Sr2Cu4SnGe3 (space group P-4m2), neutral copper-on-tin antisite defect, 40-atom cell; PBEsol; electronic density of states near the Fermi level (within about 0.4 eV) 0.408 states/eV per atom